Computed values

PBEsol run on Nb4AlC2As (space group P-6m2) finished: cell volume per atom = 14 Å^3/atom